Calculations on Co3Fe2Mn (P4/mmm) with HSE06 hybrid DFT yield a DOS within ~0.2 eV of E_F of 0.223 states/eV per atom, a spin polarization ratio near the Fermi energy of -11.43 %, a polycrystalline shear modulus in the Voigt-Reuss-Hill approximation of 115.8 GPa, a Young's modulus (Voigt–Reuss–Hill average) of 272.8 GPa, a single-crystal elastic constant C11 of 255.5 GPa and a single-crystal elastic constant C12 of 85.61 GPa. With HSE12s, we obtain for AlMnSi (I4/mmm) (constrained to the MnGaSi lattice) a DOS within ~0.2 eV of E_F of 0.192 states/eV per atom. Calculations on antiperovskite InSc3N (Pm-3m) with HISS yield a DOS within ~0.2 eV of E_F of 0.413 states/eV per atom. With optPBE-vdW, we obtain for AlHfSe (P4/nmm) a DOS within ~0.2 eV of E_F of 0.461 states/eV per atom. With HSE06 hybrid DFT, we obtain for Zn3SeC3 (P-6m2) a DOS within ~0.2 eV of E_F of 0.152 states/eV per atom. With HSE06 hybrid DFT, we obtain for AlScNAs (R3m) a DOS within ~0.2 eV of E_F of 0.031 states/eV per atom. With HISS, we obtain for TiV2N (P4/nmm) a DOS within ~0.2 eV of E_F of 0.502 states/eV per atom. Calculations on Al2Ru2La (I4/mmm) (constrained to the LaRu2Ga2 lattice) with rMS-RPBEl yield a DOS within ~0.2 eV of E_F of 0.575 states/eV per atom. With HSE06 hybrid DFT, we obtain for CaAuZn2 (R3m) a DOS within ~0.2 eV of E_F of 0.399 states/eV per atom and a mean Fermi velocity ⟨v_F⟩ of 8.358 10⁵ m/s. With MS0, we obtain for Ru5NiFe2 (I4/mmm) a DOS within ~0.2 eV of E_F of 1.103 states/eV per atom. Calculations on PdTi2 (P4/nmm) with r2SCAN meta-GGA yield a DOS within ~0.2 eV of E_F of 1.195 states/eV per atom, a direction-averaged Drude plasma frequency of 3.664 eV, a free-carrier plasma energy in the ab plane of 4.217 eV, a product of resistivity and electron mean free path, averaged over directions of 10.52 10⁻¹⁶ Ω m², a ρλ figure of merit for basal-plane transport of 7.949 10⁻¹⁶ Ω m² and a c-axis resistivity–mean free path product of 29.88 10⁻¹⁶ Ω m². With r2SCAN+D3(BJ), we obtain for ZrHfSe2Te2 (P2/m) a DOS within ~0.2 eV of E_F of 0.117 states/eV per atom. Calculations on Nb2V (I4/mmm) (constrained to the VW2 lattice) with DFT-LDA yield a DOS within ~0.2 eV of E_F of 1.335 states/eV per atom and a mean Fermi velocity ⟨v_F⟩ of 4.531 10⁵ m/s. Calculations on Zr2RuHg (P4/mmm) with optB86b-vdW yield a DOS within ~0.2 eV of E_F of 0.726 states/eV per atom and a mean Fermi velocity ⟨v_F⟩ of 3.249 10⁵ m/s. With HSE06 hybrid DFT, we obtain for CoPtO2 delafossite ((0001) plane strained biaxially by +2.4%, remaining dimensions unchanged) a DOS within ~0.2 eV of E_F of 0.061 states/eV per atom, a strain energy of 19.51 meV per atom and an average in-plane normal stress (+ tensile, − compressive) of 12.03 GPa. Calculations on Ga2PtLi (Fm-3m) with DFT (PBEsol) yield a DOS within ~0.2 eV of E_F of 0.226 states/eV per atom, a mean Fermi velocity ⟨v_F⟩ of 10.74 10⁵ m/s, a polycrystalline shear modulus in the Voigt-Reuss-Hill approximation of 37.09 GPa, a Young's modulus (Voigt–Reuss–Hill average) of 100.8 GPa, a single-crystal elastic constant C11 of 136.3 GPa and a single-crystal elastic constant C12 of 110.0 GPa. With r2SCAN+SOC, we obtain for GaInSbP (P4/nmm) (remark: doubtful) a DOS within ~0.2 eV of E_F of 0.336 states/eV per atom. With DFT-LDA, we obtain for RhSrP (P-6m2) a DOS within ~0.2 eV of E_F of 0.865 states/eV per atom. Calculations on Y2RuNiZn (Imm2) (+2% biaxial strain in the (001) plane) with DFT (PBEsol) yield a DOS within ~0.2 eV of E_F of 0.719 states/eV per atom, a strain energy of 7.299 meV per atom and an average in-plane normal stress (+ tensile, − compressive) of 2.962 GPa. Calculations on Fe2ErSi2 (I4/mmm) ((001) biaxial strain, ε = +1%) with HSE06 hybrid DFT (remark: doubtful) yield a DOS within ~0.2 eV of E_F of 0.234 states/eV per atom. Calculations on HfCo2Si2 (I4/mmm) (+1.2% [100]/[001] shear strain) with HSE06 hybrid DFT yield a DOS within ~0.2 eV of E_F of 0.285 states/eV per atom, a strain energy of 0.793 meV per atom and a tangential stress of 1.642 GPa. With DFT (PBEsol), we obtain for Nb2TiZrN4 (Pmm2) a DOS within ~0.2 eV of E_F of 0.365 states/eV per atom, a polycrystalline shear modulus in the Voigt-Reuss-Hill approximation of 168.9 GPa, a Young's modulus (Voigt–Reuss–Hill average) of 427.6 GPa, a Poisson's ratio ν_H in the Hill approximation of 0.266, a polycrystalline longitudinal elastic wave velocity v_l of 8.387 km s⁻¹ and a transverse sound velocity v_t of the polycrystalline aggregate of 4.736 km s⁻¹. Calculations on Sn2NiAgPd (P3m1) with optB86b-vdW yield a DOS within ~0.2 eV of E_F of 0.353 states/eV per atom. With MVS, we obtain for Mn2ScSi2 (I4/mmm) a DOS within ~0.2 eV of E_F of 0.600 states/eV per atom, a spin polarization ratio near the Fermi energy of -7.80 % and a largest on-site spin moment of 2.574 Bohr magnetons. Calculations on W2ZrTiN4 (P3m1) with SCAN yield a DOS within ~0.2 eV of E_F of 0.461 states/eV per atom. Calculations on Pd2CoCr (P4/mmm) with HSE06 hybrid DFT (remark: doubtful: it relaxed to a cell whose proportions differ from the given one's by over 8%) yield a DOS within ~0.2 eV of E_F of 0.566 states/eV per atom, a spin polarization ratio near the Fermi energy of 6.51 %, a single-crystal elastic constant C11 of 192.0 GPa, a single-crystal elastic constant C12 of 43.50 GPa, a single-crystal elastic constant C13 of 127.5 GPa and a single-crystal elastic constant C33 of 148.2 GPa. Calculations on GaRhRuHf (F-43m) with N12 yield a DOS within ~0.2 eV of E_F of 0.095 states/eV per atom. With OFR2, we obtain for Al4CoPtRh2 (R-3m) a DOS within ~0.2 eV of E_F of 0.289 states/eV per atom, a spin polarization ratio near the Fermi energy of 38.34 % and a largest on-site spin moment of 1.029 Bohr magnetons. Calculations on AuMgBi (P3m1) with WC yield a DOS within ~0.2 eV of E_F of 0.380 states/eV per atom and a mean Fermi velocity ⟨v_F⟩ of 8.332 10⁵ m/s. With r2SCAN+D3(BJ), we obtain for PtSnS2Te2 (P3m1) ((0001) biaxial strain, ε = +2%) a DOS within ~0.2 eV of E_F of 0.285 states/eV per atom, a strain energy of 6.332 meV per atom and an average in-plane normal stress (+ tensile, − compressive) of 1.741 GPa. Calculations on ZrPtS3Te (P3m1) with rVV10 yield a DOS within ~0.2 eV of E_F of 0.197 states/eV per atom, a polycrystalline shear modulus in the Voigt-Reuss-Hill approximation of 21.37 GPa, a Young's modulus (Voigt–Reuss–Hill average) of 54.61 GPa, a single-crystal elastic constant C11 of 116.0 GPa, a single-crystal elastic constant C12 of 33.17 GPa and a single-crystal elastic constant C13 of 19.18 GPa. With DFT (PBEsol), we obtain for Sn2Zr (Cmcm) a DOS within ~0.2 eV of E_F of 0.354 states/eV per atom, a polycrystalline shear modulus in the Voigt-Reuss-Hill approximation of 53.07 GPa, a Young's modulus (Voigt–Reuss–Hill average) of 133.9 GPa, a Poisson's ratio ν_H in the Hill approximation of 0.262, a polycrystalline longitudinal elastic wave velocity v_l of 4.499 km s⁻¹ and a transverse sound velocity v_t of the polycrystalline aggregate of 2.557 km s⁻¹.